r2SCAN+rVV10 gives the (001) surface plane of Ru5Ir6Co in #71 (11.3 Å film) a net magnetic moment μ of 0.34 Bohr magnetons per atom.
rVV10 predicts that NiRe2O8 in #164 (remark: doubtful) has a CBM effective mass of 5.66 m₀.
PBEsol gives a neutral missing palladium atom (VPd) (site 3 of 4) in PtPd9Zn2 in #123 (48-atom cell, from the pure elements) an energy of formation of 1.33 eV.
MACE-MPA-0 (machine-learned potential) predicts that a neutral chlorine-on-indium antisite defect (ClIn) in TlCu2InCl6 in #148 (40-atom cell, from the pure elements) has an energy of formation of 4.37 eV.
PBEsol gives the (010) surface plane of Co6Ga5Ge in #65 (6.0 Å film) a surface energy per unit area of 1.56 J m-2.
MACE-MPA-0+D3(BJ) (machine-learned potential) gives Be substituting for Al (next to 1 N) in Al6C3N2 in R-3m (1 in 24) a substitution energy of 0.47 eV.
optPBE-vdW predicts that a neutral missing boron atom (VB) in Al2BAs3 in #119 (30-atom cell) has a calculated largest eigenvalue gap in the neighborhood of the Fermi level of 1.068 eV and a calculated E_LUMO − E_HOMO of 0.000 eV.
MACE-MPA-0 (machine-learned potential) predicts that V3B2 in #63 (remark: doubtful: it relaxed to a cell whose proportions differ from the given one's by over 8%) has a compression modulus of 203 GPa.
r2SCAN predicts that the (010) surface plane of brookite TiO2 in #61 (9.2 Å film) has a surface energy per unit area of 1.15 J m-2. Experimentally, TiO2 (brookite, Pbca) has a mean surface energy of 1 J/m² (calorimetry).
PBEsol predicts that SrZrAs2O8 in C2/m has a unit cell dimension a of 8.486 Å, a lattice constant b of 5.604 Å and a unit-cell parameter c of 7.557 Å.
HSE06 predicts that Na2SnGeF4Br2 in Pm has a calculated E_gap of 4.36 eV.
r2SCAN gives a phosphorus substitutional on nitrogen (PN) in NaCN phase III (1 in 16) a calculated largest eigenvalue gap in the neighborhood of the Fermi level of 3.967 eV and a calculated E_LUMO − E_HOMO of 3.967 eV.